[HSEsol] zircon-type HfSiO4, aluminum incorporated on the silicon sublattice adjacent to boron incorporated on the silicon sublattice, in its lowest form at each charge (remark: the pair may not be bound; not checked against measurements): lowest principal value of the defect elastic dipole, q = -2, Fermi energy at the valence-band maximum (expansion positive) = -2.2 eV, second-largest principal value of the elastic dipole tensor Pij at q = -2 with the Fermi level at the valence band edge (positive sign for expansion) = -2.0 eV, maximum principal elastic dipole, charge -2, EF − E_VBM = 0 (positive for expansion) = 1.1 eV
[HSE06] sinoite (Si2N2O), antisite nitrogen on the oxygen sublattice adjacent to the hydrogen interstitial, in its lowest form at each charge (remark: not checked against measurements): algebraically smallest eigenvalue of Pij, the elastic dipole tensor, in the 0 charge state (positive if the crystal expands) = -1.4 eV, second-largest principal component of the elastic dipole tensor for charge state 0 (positive if the defect expands the lattice) = 0.6 eV, maximum eigenvalue of the elastic dipole tensor Pij for q = 0 (positive = expansive) = 3.8 eV
[r²SCAN] fcc Au, beryllium on a lattice site (remark: the same calculation in PBEsol missed its lab check): P_min, lowest principal value of the elastic dipole tensor Pij (P > 0 for expansion) = -4.7 eV, intermediate principal elastic dipole component (sign convention: positive = expansive) = -4.7 eV, maximum eigenvalue of the elastic dipole tensor Pij (positive = expansive) = -2.9 eV
[DD-r2SCAN] α-quartz SiO2 (P3221), Hf on Si's site next to interstitial F, in its lowest form at each charge (remark: not checked against measurements): lowest principal value of the defect elastic dipole, q = -1, Fermi energy at the valence-band maximum (expansion positive) = 4.6 eV, second-largest principal value of the elastic dipole tensor Pij at q = -1 with the Fermi level at the valence band edge (positive sign for expansion) = 8.2 eV, maximum principal elastic dipole, charge -1, EF − E_VBM = 0 (positive for expansion) = 17.2 eV
[DD-r2SCAN] 4H-SiC (P63mc), C on Si's site next to Cl on C's site, in its lowest form at each charge (remark: not checked against measurements): lowest principal value of the defect elastic dipole, q = +1, Fermi energy at the valence-band maximum (expansion positive) = -6.3 eV, second-largest principal value of the elastic dipole tensor Pij at q = +1 with the Fermi level at the valence band edge (positive sign for expansion) = -1.2 eV, maximum principal elastic dipole, charge +1, EF − E_VBM = 0 (positive for expansion) = 14.3 eV
[HSE06] β-Ga2O3 (C2/m), Fe on Ga's site next to Si on Ga's site, in its lowest form at each charge (remark: the pair may not be bound; the supercell may bias an open shell's anisotropy; not checked against measurements): lowest principal value of the defect elastic dipole, q = +2, Fermi energy at the valence-band maximum (expansion positive) = -8.4 eV, second-largest principal value of the elastic dipole tensor Pij at q = +2 with the Fermi level at the valence band edge (positive sign for expansion) = -6.9 eV, maximum principal elastic dipole, charge +2, EF − E_VBM = 0 (positive for expansion) = -2.0 eV
[HSE06] monoclinic HfO2 (P21/c), C on O's site next to La on Hf's site, in its lowest form at each charge (remark: not checked against measurements): lowest principal value of the defect elastic dipole, q = -1, Fermi energy at the valence-band maximum (expansion positive) = 19.6 eV, second-largest principal value of the elastic dipole tensor Pij at q = -1 with the Fermi level at the valence band edge (positive sign for expansion) = 21.6 eV, maximum principal elastic dipole, charge -1, EF − E_VBM = 0 (positive for expansion) = 31.0 eV
[r²SCAN] Cu2O (Pn-3m), Na on Cu's site next to interstitial H, in its lowest form at each charge (remark: the supercell may bias an open shell's anisotropy; not checked against measurements): algebraically smallest eigenvalue of Pij, the elastic dipole tensor, in the 0 charge state (positive if the crystal expands) = 5.7 eV, second-largest principal component of the elastic dipole tensor for charge state 0 (positive if the defect expands the lattice) = 7.1 eV, maximum eigenvalue of the elastic dipole tensor Pij for q = 0 (positive = expansive) = 8.5 eV
[HSE06] zinc-blende GaAs (F-43m, no. 216), sulfur incorporated on the arsenic sublattice adjacent to a vacancy on the arsenic sublattice, in the lowest form on its migration path (remark: a rival form or path lies close; the same calculation in r2SCAN missed its lab check): lowest principal value of the defect elastic dipole, q = -2, Fermi energy at the valence-band maximum (expansion positive) = -12.7 eV, second-largest principal value of the elastic dipole tensor Pij at q = -2 with the Fermi level at the valence band edge (positive sign for expansion) = -1.9 eV, maximum principal elastic dipole, charge -2, EF − E_VBM = 0 (positive for expansion) = 1.2 eV
[DD-r2SCAN] B4 ZnO, silver incorporated on the zinc sublattice adjacent to the hydrogen interstitial, in its lowest form at each charge (remark: not checked against measurements): lowest principal value of the defect elastic dipole, q = +1, Fermi energy at the valence-band maximum (expansion positive) = 6.9 eV, second-largest principal value of the elastic dipole tensor Pij at q = +1 with the Fermi level at the valence band edge (positive sign for expansion) = 13.9 eV, maximum principal elastic dipole, charge +1, EF − E_VBM = 0 (positive for expansion) = 16.6 eV
[r²SCAN] cubic MgO (Fm-3m, no. 225), fluorine incorporated on the oxygen sublattice adjacent to lithium incorporated on the magnesium sublattice, in its lowest form at each charge (remark: not checked against measurements): algebraically smallest eigenvalue of Pij, the elastic dipole tensor, in the 0 charge state (positive if the crystal expands) = -0.4 eV, second-largest principal component of the elastic dipole tensor for charge state 0 (positive if the defect expands the lattice) = 0.3 eV, maximum eigenvalue of the elastic dipole tensor Pij for q = 0 (positive = expansive) = 0.3 eV
[r²SCAN] bixbyite Y2O3, beryllium interstitial, in the lowest form on its migration path (remark: a rival form or path lies close; not checked against measurements): lowest principal value of the defect elastic dipole, q = +2, Fermi energy at the valence-band maximum (expansion positive) = 4.2 eV, second-largest principal value of the elastic dipole tensor Pij at q = +2 with the Fermi level at the valence band edge (positive sign for expansion) = 7.4 eV, maximum principal elastic dipole, charge +2, EF − E_VBM = 0 (positive for expansion) = 9.3 eV
[DD-r2SCAN] beta-Si3N4, aluminum incorporated on the silicon sublattice adjacent to aluminum incorporated on the silicon sublattice, in its lowest form at each charge (remark: not checked against measurements): algebraically smallest eigenvalue of Pij, the elastic dipole tensor, in the 0 charge state (positive if the crystal expands) = -0.1 eV, second-largest principal component of the elastic dipole tensor for charge state 0 (positive if the defect expands the lattice) = 14.2 eV, maximum eigenvalue of the elastic dipole tensor Pij for q = 0 (positive = expansive) = 18.2 eV
[DD-r2SCAN] m-ZrO2, carbon incorporated on the oxygen sublattice adjacent to strontium incorporated on the zirconium sublattice, in its lowest form at each charge (remark: not checked against measurements): lowest principal value of the defect elastic dipole, q = +2, Fermi energy at the valence-band maximum (expansion positive) = 10.0 eV, second-largest principal value of the elastic dipole tensor Pij at q = +2 with the Fermi level at the valence band edge (positive sign for expansion) = 22.2 eV, maximum principal elastic dipole, charge +2, EF − E_VBM = 0 (positive for expansion) = 25.4 eV
[HSEsol] CuAu-I ordered InGaAs2 (P-4m2, no. 115), sulfur incorporated on the arsenic sublattice adjacent to a vacancy on the gallium sublattice, an ordered alloy, in its lowest form at each charge (remark: not checked against measurements): algebraically smallest eigenvalue of Pij, the elastic dipole tensor, in the 0 charge state (positive if the crystal expands) = -11.8 eV, second-largest principal component of the elastic dipole tensor for charge state 0 (positive if the defect expands the lattice) = -8.9 eV, maximum eigenvalue of the elastic dipole tensor Pij for q = 0 (positive = expansive) = -0.3 eV
[r²SCAN] HfZrO4 (Pc, no. 7), aluminum incorporated on the hafnium sublattice adjacent to titanium incorporated on the hafnium sublattice, an ordered alloy, in its lowest form at each charge (remark: the supercell may bias an open shell's anisotropy; not checked against measurements): lowest principal value of the defect elastic dipole, q = -2, Fermi energy at the valence-band maximum (expansion positive) = -6.1 eV, second-largest principal value of the elastic dipole tensor Pij at q = -2 with the Fermi level at the valence band edge (positive sign for expansion) = 0.1 eV, maximum principal elastic dipole, charge -2, EF − E_VBM = 0 (positive for expansion) = 5.5 eV
[PBEsol] hexagonal GeO2, gallium interstitial, in the lowest form on its migration path (remark: a rival form or path lies close; not checked against measurements): lowest principal value of the defect elastic dipole, q = +3, Fermi energy at the valence-band maximum (expansion positive) = -0.6 eV, second-largest principal value of the elastic dipole tensor Pij at q = +3 with the Fermi level at the valence band edge (positive sign for expansion) = 0.1 eV, maximum principal elastic dipole, charge +3, EF − E_VBM = 0 (positive for expansion) = 3.3 eV
[DD-r2SCAN] cubic ZnS, antisite sulfur on the zinc sublattice, in its lowest form at each charge (remark: not checked against measurements): lowest principal value of the defect elastic dipole, q = +1, Fermi energy at the valence-band maximum (expansion positive) = 2.2 eV, second-largest principal value of the elastic dipole tensor Pij at q = +1 with the Fermi level at the valence band edge (positive sign for expansion) = 10.1 eV, maximum principal elastic dipole, charge +1, EF − E_VBM = 0 (positive for expansion) = 11.0 eV
[DD-r2SCAN] α-Al2O3 (R-3c), C on O's site next to Zr on Al's site, in its lowest form at each charge (remark: not checked against measurements): lowest principal value of the defect elastic dipole, q = -1, Fermi energy at the valence-band maximum (expansion positive) = 20.0 eV, second-largest principal value of the elastic dipole tensor Pij at q = -1 with the Fermi level at the valence band edge (positive sign for expansion) = 34.4 eV, maximum principal elastic dipole, charge -1, EF − E_VBM = 0 (positive for expansion) = 37.5 eV
[HSE06] zinc-blende GaP (F-43m), Mg on Ga's site next to a vacancy of Ga, in its lowest form at each charge (remark: the pair may not be bound; not checked against measurements): lowest principal value of the defect elastic dipole, q = -4, Fermi energy at the valence-band maximum (expansion positive) = -2.9 eV, second-largest principal value of the elastic dipole tensor Pij at q = -4 with the Fermi level at the valence band edge (positive sign for expansion) = -1.9 eV, maximum principal elastic dipole, charge -4, EF − E_VBM = 0 (positive for expansion) = -1.3 eV
[HSE06] zircon-type ZrSiO4, fluorine incorporated on the oxygen sublattice adjacent to phosphorus incorporated on the silicon sublattice, in its lowest form at each charge (remark: not checked against measurements): algebraically smallest eigenvalue of Pij, the elastic dipole tensor, in the 0 charge state (positive if the crystal expands) = 0.6 eV, second-largest principal component of the elastic dipole tensor for charge state 0 (positive if the defect expands the lattice) = 2.9 eV, maximum eigenvalue of the elastic dipole tensor Pij for q = 0 (positive = expansive) = 8.5 eV
[r²SCAN] wurtzite GaN (P63mc, no. 186), arsenic incorporated on the nitrogen sublattice adjacent to manganese incorporated on the gallium sublattice, in its lowest form at each charge (remark: not checked against measurements): lowest principal value of the defect elastic dipole, q = +1, Fermi energy at the valence-band maximum (expansion positive) = 12.3 eV, second-largest principal value of the elastic dipole tensor Pij at q = +1 with the Fermi level at the valence band edge (positive sign for expansion) = 18.8 eV, maximum principal elastic dipole, charge +1, EF − E_VBM = 0 (positive for expansion) = 25.6 eV
[r²SCAN] diamond cubic Si, selenium on a lattice site adjacent to zinc on a lattice site, in its lowest form at each charge: lowest principal value of the defect elastic dipole, q = +1, Fermi energy at the valence-band maximum (expansion positive) = -0.6 eV, second-largest principal value of the elastic dipole tensor Pij at q = +1 with the Fermi level at the valence band edge (positive sign for expansion) = 6.0 eV, maximum principal elastic dipole, charge +1, EF − E_VBM = 0 (positive for expansion) = 6.5 eV
[HSE06] bixbyite In2O3 (Ia-3, no. 206), hafnium incorporated on the indium sublattice adjacent to nitrogen incorporated on the oxygen sublattice, in its lowest form at each charge (remark: not checked against measurements): algebraically smallest eigenvalue of Pij, the elastic dipole tensor, in the 0 charge state (positive if the crystal expands) = -0.1 eV, second-largest principal component of the elastic dipole tensor for charge state 0 (positive if the defect expands the lattice) = 0.5 eV, maximum eigenvalue of the elastic dipole tensor Pij for q = 0 (positive = expansive) = 1.5 eV